DFT results

| Compound | System | Functional | Remark | Isotropic ⁷⁵As hyperfine coupling a [MHz] | Axial ⁷⁵As hyperfine coupling b (A∥ = a + 2b) [MHz] |
|---|---|---|---|---|---|
| gallium arsenide GaAs | complex of a S-on-As substitution and a vacant Ga site, charge 0, spin 1, about Cs symmetry, nucleus: As with 4 Ga at 2.45 to 2.48 Å, 4.09 Å from the atom with the most spin, mean of 2 alike | PBEsol on HSE06 geometries | the ground state is unsure; the isotropic part lacks core polarization; in a test radical the isotropic part was over 25% off the all-electron value | 7.31 | 8.10 |